Simulation summary

Within MACE-MPA-0 (machine-learned potential), WMoRh₆ (P-6m2, hexagonal) is found to have a formation energy of -0.25 eV/atom.

CdZn₂Se₂Te (P3m1, trigonal) was studied in DFT (LDA) (remark: doubtful: it includes the strain energy of another functional's geometry), where its formation energy equals -0.46 eV/atom.

Al2AsSb (R3m) was studied in TASK, where its electron effective mass equals 0.33 m_e.

Rb2Li2SSe (P4mm) was studied in CAM-B3LYP, where its calculated smallest direct gap equals 6.325 eV.

InGa2SbAs2 (Imm2) was studied in DFT-r2SCAN, where its density equals 5.470 g/cm³, its mean distance to the nearest neighbour equals 2.543 Å, its lattice constant a equals 4.204 Å, its lattice constant b equals 4.228 Å, its lattice constant c equals 17.96 Å and its mean distance from the Sb site to its 4 nearest neighbours equals 2.694 Å.

BeAg₂SnSe₄ (I-4, tetragonal) was studied in DFT-r2SCAN (remark: doubtful), where its lattice thermal conductivity across the c axis at 300 K equals 1.021 W/(m K).

ZrGeO₄ (Cmmm, orthorhombic) was studied in DFT-HSE06, where its longest distance from Ge to its first shell of neighbours equals 1.954 Å.

Within PET-OMat-S (machine-learned potential), MgZnGe₂As₄ (I-4, tetragonal) is found to have an elastic constant C44 of 39.02 GPa, a Poisson's ratio (Hill average) of 0.267, a longitudinal speed of sound in a polycrystal of 4.562 km/s, a transverse speed of sound in a polycrystal of 2.573 km/s and an elastic Debye temperature of 293.1 K.

InAl₅As₃P₃ (P3m1, trigonal) ((0001) in-plane biaxial strain of -3%) was studied in DFT-r2SCAN (remark: without LO-TO splitting), where its highest zone-center phonon equals 478 cm-1.

Within optPBE-vdW, Mn₂GaSi (P4/mmm, tetragonal) (at the lattice parameters of Mn₂AlSi) is found to have a density of states within about 0.2 eV of the Fermi level of 0.945 states/eV per atom, a mean Fermi velocity of 2.821 10⁵ m/s, a spin polarisation near the Fermi level of -74.81 % and a largest spin moment on one atom of 1.288 μB.

MgBeSnPbP₂As₂ (P1, triclinic) was studied in DFT-HSE06 (remark: doubtful), where its electron effective mass equals 0.18 m_e.

Ca₂InGaN₂ (P4mm, tetragonal) (at 9 GPa) was studied in PET-OMat-S (machine-learned potential), where its volume equals 15.8 Å³/atom.

Within DSH, Cu₄TiTe₄ (I-42m, tetragonal) (at 4 GPa) is found to have a calculated smallest direct gap of 2.021 eV.

BeS₂ (Pa-3, cubic) was studied in r2SCAN+D3(BJ)-ATM, where its volume equals 14.0 Å³/atom.

Co₃NiFe₄ (Im-3m, cubic) was studied in DFT-r2SCAN, where its density equals 8.331 g/cm³, its mean distance to the nearest neighbour equals 2.458 Å, its lattice constant a equals 5.677 Å and its mean distance from the Fe site to its 8 nearest neighbours equals 2.458 Å.

Within DFT-PBEsol, BaSrAg₂P₂ (P-3m1, trigonal) is found to have a formation energy of -0.79 eV/atom.